DFT results

At the LAK on r²SCAN geometries level, a Zn atom (neighbours O at 1.86, 1.88 and 1.91 Å; nearest metal Zn at 2.74 Å; 2.52 Å from the defect) at an O vacancy (charge +2; the missing O was bonded to 1 In, 1 Ga and 2 Zn; nearest metals Zn at 1.9 Å, Ga at 2.1 Å, Zn at 2.5 Å, In at 3.0 Å and Ga at 3.1 Å) in non-crystalline InGaZnO$_4$ (remark: such values missed their lab check; a learned potential made the glass) shows a ⁶⁷Zn quadrupole coupling C_Q (eQV_zz/h) of 56.4 MHz and an electric-field-gradient (EFG) asymmetry η of 0.28.